First-principles data

Formula; Symmetry; System; Method; Work function [eV]; measured
trigonal InBi2; P-3m1, no. 164; (02-21) surface; r2SCAN+rVV10; 4.05; -
PdP; P63/mmc; (21-30) surface; r²SCAN; 5.06; -
cubic HfIrSn; F-43m, no. 216; (1 0 0) surface; r²SCAN; 4.14; -
orthorhombic LaFeC2; Amm2, no. 38; (1 0 0) surface; r²SCAN; 1.89; -
hexagonal WRu3; P6_3/mmc, no. 194; (10-10) surface; r²SCAN; 4.76; -
tetragonal Zr5Zn4; I4/mmm, no. 139; (1 1 0) surface; r²SCAN; 4.11; -
NaAu2Tl; Cmcm; (010) surface; r²SCAN; 3.52; -
trigonal Y3NiRh2; P-3m1, no. 164; (01-12) surface, ISPIN = 1; r²SCAN; 3.45; -
rhombohedral Zr2N; R-3m, no. 166; (10-14) surface; r2SCAN+rVV10; 3.48; -
rhombohedral Hf4AsN4Br2; R3m, no. 160; (0001) surface; r2SCAN+D4; 5.74; -
hexagonal InSn4; P6/mmm, no. 191; (11-20) surface; r²SCAN; 4.15; -
cubic YPb3; Pm-3m, no. 221; (2 2 1) surface; r²SCAN; 3.71; -
orthorhombic HfNb4Mo; Pmma, no. 51; (1 1 3) surface; r²SCAN; 4.53; -
cubic Mg3GaN; Pm-3m, no. 221; (2 2 1) surface; GGA-PBEsol; 3.63; -
TiBi4; P4/mcc; (310) surface; r2SCAN+rVV10; 4.38; -
monoclinic Sc6O5; C2/m, no. 12; (1 0 -1) surface; r²SCAN; 2.46; -
monoclinic YMg3Rh; P2_1/m, no. 11; (0 1 1) surface; r²SCAN; 3.35; -
tetragonal Y2MgAu6; I4/mmm, no. 139; (1 1 0) surface; r²SCAN; 3.86; -
tetragonal Nb5C4N; I4/m, no. 87; (0 0 1) surface; r²SCAN; 3.52; -
AlB2-type HfB2; -; (10-11) surface; r²SCAN; 4.28; HfB2 (P6/mmm): work function = 3.85 eV
tetragonal Ta2NbB2; P4/mbm, no. 127; (1 1 1) surface; r²SCAN; 4.51; -
orthorhombic Ba2Ni2Cu; Cmce, no. 64; (0 1 0) surface, ISPIN = 1; r²SCAN; 2.24; -
rhombohedral La4PtCTe2; R-3m, no. 166; (01-18) surface; r²SCAN; 3.12; -
orthorhombic Li4La3Pt4; Immm, no. 71; (1 2 1) surface; r²SCAN; 3.10; -